Simulation summary

1. CaLaRh₄In₂(11-20) surface (P-6m2, #187), 11.3 Å film: BEEF-vdW work function φ 3.79 eV
2. RbKPtTe2 (Imm2), (100) surface, 4.0 Å film: r²SCAN work function φ 3.80 eV
3. L21 MnRh₂Al(110) surface, 8.4 Å film: HISS (remark: doubtful: it includes the strain energy of another functional's geometry) E_surf 2.08 J m-2
4. BaAgP(11-20) surface (P6₃/mmc, #194), 4.4 Å film: HSE valence band maximum below the vacuum level 3.28 eV